DFT results

formula  space group  system  functional  remark  result
SrLa<sub>2</sub>Cu<sub>3</sub>Ag<sub>3</sub>  P-62m  -  HSE06  -  D(E) averaged from about 0.4 eV below to about 0.4 eV above E<sub>F</sub> 0.524 states/eV per atom
V<sub>2</sub>WMoSi<sub>8</sub>  P2/m  Hf at the vanadium position (Hf<sub>V</sub>) (site 2 of 2), 1 in 4  TM  -  D(E) averaged from about 0.4 eV below to about 0.4 eV above E<sub>F</sub> 0.300 states/eV per atom
Pd<sub>5</sub>Sn<sub>7</sub>  I4mm  -  rVV10  -  D(E) averaged from about 0.4 eV below to about 0.4 eV above E<sub>F</sub> 0.386 states/eV per atom
Mg<sub>3</sub>ZrIr<sub>4</sub>  P4/mmm  Ru at the Ir position (Ru<sub>Ir</sub>), 1 in 16  HSE06  -  D(E) averaged from about 0.4 eV below to about 0.4 eV above E<sub>F</sub> 0.305 states/eV per atom
Zr<sub>2</sub>Cu<sub>2</sub>Zn  P4/mbm  -  r2SCAN  -  D(E) averaged from about 0.4 eV below to about 0.4 eV above E<sub>F</sub> 0.832 states/eV per atom
AgSn<sub>2</sub>Sb<sub>3</sub>  Cc  neutral Ag-on-Sn antisite (Ag<sub>Sn</sub>) (site 2 of 2), 36-atom cell  r2SCAN  -  D(E) averaged from about 0.4 eV below to about 0.4 eV above E<sub>F</sub> 0.270 states/eV per atom
PtCu<sub>2</sub>Al<sub>2</sub>  P3m1  neutral Al vacancy (V<sub>Al</sub>) (8-fold site), 30-atom cell  r2SCAN  -  D(E) averaged from about 0.4 eV below to about 0.4 eV above E<sub>F</sub> 0.330 states/eV per atom
Zr<sub>2</sub>NiZn<sub>3</sub>  P6<sub>3</sub>/mmc  W at the Zr position (W<sub>Zr</sub>), 1 in 12  HSE06  -  D(E) averaged from about 0.4 eV below to about 0.4 eV above E<sub>F</sub> 0.590 states/eV per atom
Mg<sub>5</sub>AgZn<sub>2</sub>  Fmmm  neutral Ag vacancy (V<sub>Ag</sub>), 32-atom cell  r2SCAN  -  D(E) averaged from about 0.4 eV below to about 0.4 eV above E<sub>F</sub> 0.313 states/eV per atom
V<sub>7</sub>Rh  I4/mmm  -  PBEsol  -  D(E) averaged from about 0.4 eV below to about 0.4 eV above E<sub>F</sub> 0.972 states/eV per atom
Fe<sub>6</sub>B<sub>2</sub>Si  Immm  Mn at the Fe position (Mn<sub>Fe</sub>) (10-fold site), 1 in 24  HSE06  -  D(E) averaged from about 0.4 eV below to about 0.4 eV above E<sub>F</sub> 0.308 states/eV per atom; spin polarisation of the electronic states near the Fermi level -31.74 %; net spin magnetic moment per cell 64.68 μ_B; maximum site-projected spin moment 3.475 μ_B
VMo<sub>4</sub>Si<sub>10</sub>  I4/mmm  Sb at the Si position (Sb<sub>Si</sub>) (site 5 of 5), 10% Sb  TM  -  D(E) averaged from about 0.4 eV below to about 0.4 eV above E<sub>F</sub> 0.192 states/eV per atom
HfGaTl<sub>2</sub>  Fmmm  -  BEEF-vdW  -  D(E) averaged from about 0.4 eV below to about 0.4 eV above E<sub>F</sub> 0.455 states/eV per atom
CaPd<sub>2</sub>In<sub>7</sub>  I4/mmm  -  PBEsol  -  D(E) averaged from about 0.4 eV below to about 0.4 eV above E<sub>F</sub> 0.368 states/eV per atom
kotulskite (palladium monotelluride)  P6<sub>3</sub>/mmc  Ta at the Pd position (Ta<sub>Pd</sub>), 1 in 16  optPBE-vdW  -  D(E) averaged from about 0.4 eV below to about 0.4 eV above E<sub>F</sub> 0.579 states/eV per atom
NbIr<sub>3</sub>  Pm-3m  Mg at the Ir position (Mg<sub>Ir</sub>), 4.17% Mg  PBEsol  -  D(E) averaged from about 0.4 eV below to about 0.4 eV above E<sub>F</sub> 0.444 states/eV per atom
TaPt<sub>2</sub>S<sub>2</sub>Se<sub>4</sub>  P3m1  neutral S-on-Se antisite (S<sub>Se</sub>) (site 2 of 4), 36-atom cell  r²SCAN+D3(BJ)  -  D(E) averaged from about 0.4 eV below to about 0.4 eV above E<sub>F</sub> 0.234 states/eV per atom
PdIn  Pm-3m  Ca at the In position (Ca<sub>In</sub>), 1 in 16  r²SCAN+SOC  -  D(E) averaged from about 0.4 eV below to about 0.4 eV above E<sub>F</sub> 0.335 states/eV per atom
Mo<sub>2</sub>V<sub>2</sub>S<sub>5</sub>Se<sub>3</sub>  Pm  Sb at the vanadium position (Sb<sub>V</sub>) (next to 1 S and 5 Se), 1 in 4  r²SCAN+D3(BJ)  -  D(E) averaged from about 0.4 eV below to about 0.4 eV above E<sub>F</sub> 0.398 states/eV per atom; spin polarisation of the electronic states near the Fermi level -2.37 %; maximum site-projected spin moment 0.956 μ_B
Ca<sub>6</sub>O<sub>5</sub>F  C2/m  Cl at the O position (Cl<sub>O</sub>) (site 3 of 3), 1 in 15  r2SCAN  -  D(E) averaged from about 0.4 eV below to about 0.4 eV above E<sub>F</sub> 0.225 states/eV per atom
Sr3Pt8Zn  Cm  neutral Pt vacancy (site 2 of 4), 36-atom cell  HSE12s  -  D(E) averaged from about 0.4 eV below to about 0.4 eV above E<sub>F</sub> 0.387 states/eV per atom
YNi<sub>4</sub>Al  Cmmm  neutral Al-on-Y antisite (Al<sub>Y</sub>), 36-atom cell  SOGGA  -  D(E) averaged from about 0.4 eV below to about 0.4 eV above E<sub>F</sub> 0.727 states/eV per atom
BaSr<sub>2</sub>Ca<sub>3</sub>  P4/mmm  Y at the Sr position (Y<sub>Sr</sub>), 1 in 8  r²SCAN+SOC  -  D(E) averaged from about 0.4 eV below to about 0.4 eV above E<sub>F</sub> 1.433 states/eV per atom
Nb<sub>2</sub>W<sub>2</sub>S<sub>5</sub>Te<sub>3</sub>  P3m1  neutral Te-on-S antisite (Te<sub>S</sub>) (site 5 of 5), 36-atom cell  HISS  -  D(E) averaged from about 0.4 eV below to about 0.4 eV above E<sub>F</sub> 0.345 states/eV per atom
Ti2WNi  P4/mmm  neutral Ni-on-Ti antisite, 32-atom cell  PBEsol  -  D(E) averaged from about 0.4 eV below to about 0.4 eV above E<sub>F</sub> 0.981 states/eV per atom
V<sub>6</sub>IrGe  Pm-3  Zn at the Ge position (Zn<sub>Ge</sub>), 1 in 4  BEEF-vdW  -  D(E) averaged from about 0.4 eV below to about 0.4 eV above E<sub>F</sub> 1.063 states/eV per atom
Nb<sub>2</sub>Rh<sub>2</sub>In  I4/mmm  -  HISS  doubtful: it relaxed to a cell whose proportions differ from the given one's by over 8%  D(E) averaged from about 0.4 eV below to about 0.4 eV above E<sub>F</sub> 0.396 states/eV per atom
SrAg<sub>5</sub>Se<sub>4</sub>  Immm  neutral Se vacancy (V<sub>Se</sub>) (4-fold site), 30-atom cell  HSE06  -  D(E) averaged from about 0.4 eV below to about 0.4 eV above E<sub>F</sub> 0.226 states/eV per atom
Ba<sub>3</sub>In<sub>5</sub>  P6<sub>3</sub>/mmc  Pb at the In position (Pb<sub>In</sub>) (3-fold site), 1 in 20  r²SCAN+SOC  -  D(E) averaged from about 0.4 eV below to about 0.4 eV above E<sub>F</sub> 0.465 states/eV per atom
TiIr<sub>4</sub>Zn<sub>2</sub>Ga  P4/mmm  -  PBEsol  -  D(E) averaged from about 0.4 eV below to about 0.4 eV above E<sub>F</sub> 0.207 states/eV per atom
Mg3RuO6  R-3  Mn substituting for Ru (site 2 of 2), 1 in 4  PBEsol  -  D(E) averaged from about 0.4 eV below to about 0.4 eV above E<sub>F</sub> 0.387 states/eV per atom; spin polarisation of the electronic states near the Fermi level 62.46 %; net spin magnetic moment per cell 7 μ_B; maximum site-projected spin moment 2.055 μ_B
TiPdIn  P6<sub>3</sub>/mmc  neutral In-on-Ti antisite (In<sub>Ti</sub>), 36-atom cell  PBEsol  -  D(E) averaged from about 0.4 eV below to about 0.4 eV above E<sub>F</sub> 0.706 states/eV per atom